Q: What does r²SCAN give for Mg3Ag4 (space group I4/mmm)?
A: The magnetic moment per atom is 0.00 Bohr magnetons per atom.